Calculated properties

PBEsol gives RhNiGe (#216) a Poisson's ratio (Hill average) of 0.362, a longitudinal speed of sound in a polycrystal of 5.385 km/s, a transverse speed of sound in a polycrystal of 2.506 km/s and an elastic Debye temperature of 347.2 K.

r2SCAN predicts that FeRuPd6Ni4 (C2/m) has a Poisson's ratio (Hill average) of 0.317, a longitudinal speed of sound in a polycrystal of 5.337 km/s, a transverse speed of sound in a polycrystal of 2.764 km/s and an elastic Debye temperature of 388.2 K.

PBEsol gives AgSnBi (#216) a Poisson's ratio (Hill average) of 0.441.

PBEsol gives Cs2NaUCl6 (Fm-3m) a Poisson's ratio (Hill average) of 0.282, a longitudinal speed of sound in a polycrystal of 2.910 km/s, a transverse speed of sound in a polycrystal of 1.604 km/s and an elastic Debye temperature of 167.8 K.

r2SCAN gives Ti3TlC (Pm-3m) a Poisson's ratio (Hill average) of 0.265, a longitudinal speed of sound in a polycrystal of 5.915 km/s, a transverse speed of sound in a polycrystal of 3.343 km/s and an elastic Debye temperature of 446.4 K.

SevenNet-0 (machine-learned potential) predicts that Mg$_{3}$InO (#221) has a Poisson's ratio (Hill average) of 0.220, a longitudinal speed of sound in a polycrystal of 4.748 km/s, a transverse speed of sound in a polycrystal of 2.844 km/s and an elastic Debye temperature of 366.2 K.

PBEsol predicts that Fr$_{2}$NaInF$_{6}$ (#225) has a Poisson's ratio (Hill average) of 0.288, a longitudinal speed of sound in a polycrystal of 3.073 km/s, a transverse speed of sound in a polycrystal of 1.676 km/s and an elastic Debye temperature of 211.7 K.

r2SCAN gives Ga4PBi3 (P-43m) a Poisson's ratio (Hill average) of 0.261, a longitudinal speed of sound in a polycrystal of 3.597 km/s, a transverse speed of sound in a polycrystal of 2.045 km/s and an elastic Debye temperature of 221.2 K.

PET-MAD-S 1.6 (machine-learned potential) gives Mg$_{2}$GeSe$_{4}$ (#227) a Poisson's ratio (Hill average) of 0.281, a longitudinal speed of sound in a polycrystal of 4.728 km/s, a transverse speed of sound in a polycrystal of 2.610 km/s and an elastic Debye temperature of 304.4 K.

PET-OMAD-S (machine-learned potential) predicts that Nb3Mo5 (Im-3m) has a Poisson's ratio (Hill average) of 0.354, a longitudinal speed of sound in a polycrystal of 5.627 km/s, a transverse speed of sound in a polycrystal of 2.675 km/s and an elastic Debye temperature of 355.2 K.

MACE-MPA-0 (machine-learned potential) gives ScPt$_{4}$Au (#216) a Poisson's ratio (Hill average) of 0.351, a longitudinal speed of sound in a polycrystal of 3.914 km/s, a transverse speed of sound in a polycrystal of 1.874 km/s and an elastic Debye temperature of 242.2 K.

PBEsol gives cubic francium potassium aluminum chloride (Fr2KAlCl6) (Fm-3m, #225) a Poisson's ratio (Hill average) of 0.286, a longitudinal speed of sound in a polycrystal of 2.948 km/s, a transverse speed of sound in a polycrystal of 1.613 km/s and an elastic Debye temperature of 172.7 K.

r2SCAN predicts that CaPtSi (P213) has a Poisson's ratio (Hill average) of 0.391, a longitudinal speed of sound in a polycrystal of 4.194 km/s, a transverse speed of sound in a polycrystal of 1.771 km/s and an elastic Debye temperature of 215.2 K.

r2SCAN predicts that La$_{3}$CBi (#221) has a Poisson's ratio (Hill average) of 0.245, a longitudinal speed of sound in a polycrystal of 3.971 km/s, a transverse speed of sound in a polycrystal of 2.308 km/s and an elastic Debye temperature of 249.4 K.

PBEsol gives Ba2NiSbO6 (Fm-3m) a Poisson's ratio (Hill average) of 0.250, a longitudinal speed of sound in a polycrystal of 6.170 km/s, a transverse speed of sound in a polycrystal of 3.563 km/s and an elastic Debye temperature of 504.3 K.

r2SCAN gives V6CrGa (Pm-3) a Poisson's ratio (Hill average) of 0.321, a longitudinal speed of sound in a polycrystal of 6.707 km/s, a transverse speed of sound in a polycrystal of 3.441 km/s and an elastic Debye temperature of 487.2 K.

HSE06 predicts that BaAu$_{4}$Bi (#216) has a Poisson's ratio (Hill average) of 0.371.

PBEsol gives V$_{3}$CrRu$_{4}$ (#229) a Poisson's ratio (Hill average) of 0.331, a longitudinal speed of sound in a polycrystal of 6.455 km/s, a transverse speed of sound in a polycrystal of 3.248 km/s and an elastic Debye temperature of 460.2 K.

SOGGA predicts that La$_{3}$CSb (#221) has a Poisson's ratio (Hill average) of 0.249, a longitudinal speed of sound in a polycrystal of 4.275 km/s, a transverse speed of sound in a polycrystal of 2.472 km/s and an elastic Debye temperature of 274.3 K.

r2SCAN gives Sr2ScTiO6 (Fm-3m) a Poisson's ratio (Hill average) of 0.260, a longitudinal speed of sound in a polycrystal of 7.702 km/s, a transverse speed of sound in a polycrystal of 4.385 km/s and an elastic Debye temperature of 619.9 K.

r2SCAN gives In3Se4 (P-43m) a Poisson's ratio (Hill average) of 0.449.

PBEsol predicts that Ba$_{2}$ZrTaO$_{6}$ (#225) has a Poisson's ratio (Hill average) of 0.277, a longitudinal speed of sound in a polycrystal of 6.293 km/s, a transverse speed of sound in a polycrystal of 3.493 km/s and an elastic Debye temperature of 480.1 K.

r2SCAN gives MnPd$_{3}$Pt$_{2}$ (#5) (remark: not the ground state) a Poisson's ratio (Hill average) of 0.354, a longitudinal speed of sound in a polycrystal of 4.448 km/s, a transverse speed of sound in a polycrystal of 2.115 km/s and an elastic Debye temperature of 287.2 K.

PBEsol gives Y$_{6}$In$_{2}$N (#225) a Poisson's ratio (Hill average) of 0.225, a longitudinal speed of sound in a polycrystal of 4.626 km/s, a transverse speed of sound in a polycrystal of 2.757 km/s and an elastic Debye temperature of 312.9 K.